DFT results

HSE06 run on Li3PaU2S6 in C2/m finished: calculated band gap = 0.00 eV
HSE06 run on CrTaSe4 in P2/m finished: calculated band gap = 0.00 eV
r²SCAN run on Ca5Si2As6 in Pbam finished: electron effective mass m* = 0.27 m_0
r2SCAN+rVV10 run on GeSb3Te6 in P2_1/m finished: calculated band-gap energy (incl. SOC) = 0.00 eV
r²SCAN run on Zr4Ru7P6 in Im-3m finished: reflectance (λ = 450 nm) = 52 %, reflectance (λ = 550 nm) = 49 %, reflectance (λ = 633 nm) = 49 %, reflectance (λ = 650 nm) = 49 %
r²SCAN run on LaYPtZn in Amm2 finished: second-order elastic constant C44 = 16.1 GPa, second-order elastic constant C55 = 25.5 GPa, second-order elastic constant C66 = 32.1 GPa
r²SCAN run on Y6GeSe2S3 in C2/m finished: reflectance dip wavelength = 630 nm, minimum reflectance of the dip = 18 %
r²SCAN run on Ti2V2Ni in I4/mmm finished: reflectance dip wavelength = 440 nm, minimum reflectance of the dip = 50 %
r²SCAN run on Pd3In2 in P6_3/mmc finished: colour parameter L* = 84, a* value = -1, CIELAB yellow-blue coordinate b* = 5, CIELAB chroma C* = 5
r²SCAN run on ScIrGa4Al in P4/mmm finished: nearest-neighbour bond length d(Ir–Ga) = 2.52 Å, nearest-neighbour bond length d(Ga–Al) = 2.87 Å, nearest-neighbour bond length d(Sc–Ga) = 2.87 Å
r²SCAN run on BaAg(SO4)2 in C2/m finished: bulk-to-shear modulus ratio = 2.70, compressional wave velocity = 4.05 km/s, transverse elastic wave velocity vt = 2.02 km/s, Debye velocity = 2.26 km/s, characteristic Debye temperature Θ = 272 K, lower limit of lattice thermal conductivity = 0.74 W/(m K)
r²SCAN run on La2Cu4AuGa3 in P-4m2 finished: Im ε_inter at ħω = 0.5 eV = 106, Im ε_inter at ħω = 0.75 eV = 53, Im ε_inter at ħω = 1 eV = 32, Im ε_inter at ħω = 1.25 eV = 26, Im ε_inter at ħω = 1.5 eV = 19, Im ε_inter at ħω = 2 eV = 14
r2SCAN+rVV10 run on C4H6N14Ni in P-1 finished: nearest-neighbour bond length d(C–H) = 1.08 Å, minimum N–N interatomic distance = 1.17 Å, nearest-neighbour bond length d(C–N) = 1.32 Å, nearest-neighbour bond length d(Ni–N) = 2.04 Å
r²SCAN run on La2CuGa4Al3 in P-4m2 finished: worst-axis ρ0λ = 53.3 ×10⁻¹⁶ Ω m²
r²SCAN run on Mg2Pd4Cu3 in C2/m finished: second-order elastic constant C11 = 198 GPa, second-order elastic constant C12 = 114 GPa, second-order elastic constant C13 = 91.7 GPa, second-order elastic constant C22 = 181 GPa, second-order elastic constant C23 = 114 GPa, second-order elastic constant C33 = 201 GPa
r²SCAN run on Na2ReN3 in Cmc2_1 finished: c-axis hole effective mass = 4.5 m_0, b-axis hole mass mh,b = 4.5 m_0, m*h,a = 30 m_0
r²SCAN run on Y3Pt2Zn3 in P-62m finished: Im ε_inter at ħω = 3 eV = 9.5, Im ε_inter at ħω = 5 eV = 6.8
r²SCAN run on Ba2Au4Ga3Sb in P-4m2 finished: mean Bader effective charge QB of Ba = 1.33 e, mean Bader effective charge QB of Au = -0.91 e, mean Bader effective charge QB of Ga = 0.34 e, mean Bader effective charge QB of Sb = -0.03 e
r²SCAN run on Zr4PdAu in Cmmm finished: free-carrier plasma energy without interband screening = 3.74 eV, lowest unscreened intraband plasma energy over electric-field directions = 3.58 eV, lowest plasmon energy = 13.55 eV, localized surface plasmon resonance quality factor −ε1/ε2 at 633 nm = 0.16, absorptance averaged over the solar spectrum in the opaque limit = 39 %, VLT (10 nm film) = 18 %
r²SCAN run on PtGeTe in P2_13 finished: electron effective mass m* = 0.82 m_0
r2SCAN shifted to the HSE06 gap run on TlGaF4 in C2/c finished: zero-frequency electronic refractive index = 1.72, high-frequency relative permittivity = 2.95, real refractive index (589 nm) = 1.75, long-wavelength birefringence = 0.044, birefringence at 589 nm = 0.053, Abbe's number = 35
r²SCAN run on VNiIr2 in P4/mmm finished: reflectance (λ = 450 nm) = 68 %, reflectance (λ = 550 nm) = 71 %, reflectance (λ = 633 nm) = 69 %, reflectance (λ = 650 nm) = 69 %
r2SCAN+U run on K2NiPuO6 in I4/mmm finished: net spin moment = 0.20 μ_B/atom
r²SCAN run on Sr2ScPd3Sb4 in P-4m2 finished: Sb 5p PDOS per atom integrated over occupied states = 3.9, antimony 5p band centre (filled states only, Fermi level at zero) = -3.00 eV